{"formula": "AlN (aluminum nitride)", "case": "(Y_Al–Zr_Al) defect complex, charge 0, spin 1/2, about Cs symmetry, nucleus: Zr with 5 N at 2.05 to 2.72 Å, part of the defect and with the most spin", "xc": "DD-PBE0 on HSE06 geometries", "remark": "hardly checked against measurements for such a metal; the orbital term is left out, and may be large; the isotropic part lacks core polarization", "anisotropic component (A∥ − A_iso)/2 of the ⁹¹Zr hyperfine tensor [MHz]": 15.5}
{"formula": "monoclinic ZrO2", "sg": "P21/c", "case": "La on Zr's site next to Ti on Zr's site, charge 0, spin 1/2, about C1 symmetry, nucleus: Zr with 7 O at 2.01 to 2.35 Å, 2.16 Å from the atom with the most spin", "xc": "DFT-HSE06", "remark": "a lower, rearranged state exists; the isotropic part lacks core polarization", "anisotropic component (A∥ − A_iso)/2 of the ⁹¹Zr hyperfine tensor [MHz]": -0.85}
{"formula": "HfZrO4", "sg": "Pc", "case": "Ta on Hf's site, polar orthorhombic phase, Hf and Zr in alternate (001) planes, charge 0, spin 1/2, about C1 symmetry, nucleus: Zr with 7 O at 2.04 to 2.26 Å, 3.46 Å from the atom with the most spin", "xc": "PBEsol on HSE06 geometries", "remark": "hardly checked against measurements for such a metal; the isotropic part lacks core polarization", "anisotropic component (A∥ − A_iso)/2 of the ⁹¹Zr hyperfine tensor [MHz]": -0.62}
{"formula": "ZrSiO4", "sg": "I41/amd", "case": "Y on Zr's site, charge 0, spin 1/2, about C1 symmetry, nucleus: Zr with 8 O at 2.06 to 2.31 Å, 2.13 Å from the atom with the most spin", "xc": "r2SCAN on HSE06 geometries", "remark": "the defect's images may have set the spin's place; the isotropic part lacks core polarization; in a test radical the isotropic part was over 25% off the all-electron value", "anisotropic component (A∥ − A_iso)/2 of the ⁹¹Zr hyperfine tensor [MHz]": 0.49}
{"formula": "α-Al2O3", "sg": "R-3c", "case": "Y on Al's site next to Zr on Al's site, charge -1, spin 1, about C1 symmetry, nucleus: Zr with 6 O at 2.09 to 2.22 Å, part of the defect and with the most spin", "xc": "DD-PBE0 on HSE06 geometries", "remark": "hardly checked against measurements for such a metal; the orbital term is left out, and may be large; the isotropic part lacks core polarization", "anisotropic component (A∥ − A_iso)/2 of the ⁹¹Zr hyperfine tensor [MHz]": -11.4}
{"formula": "hexagonal lanthanum oxide", "sg": "No. 164", "case": "(N_O–Zr_La) defect complex, charge +1, spin 1/2, on the O site with 6 La at a mean 2.73 Å, about C1 symmetry, nucleus: Zr with 5 O at 2.05 to 2.22 Å and 1 N at 2.34 Å, part of the defect, 2.34 Å from the atom with the most spin", "xc": "r2SCAN on HSE06 geometries", "remark": "this charge is never the stable one; the isotropic part lacks core polarization; in a test radical the isotropic part was over 25% off the all-electron value", "anisotropic component (A∥ − A_iso)/2 of the ⁹¹Zr hyperfine tensor [MHz]": -0.43}